{"compound": "Au2In2S3Se", "space_group": "C2, no. 5", "method": "PBEsol", "K0 [GPa]": 33}
{"compound": "Lu2Cu2S2TeSe", "space_group": "Cm, no. 8", "method": "DD-RSH-CAM", "computed bandgap energy [eV]": 1.93}